DFT results

AuGaS2 [R-3m, No. 166]; HSE06 hybrid DFT; calculated minimum direct energy gap: 2.466 eV
RhNiCu [P4mm, No. 99]; PBEsol+SOC; calculated Eg: 0.0 eV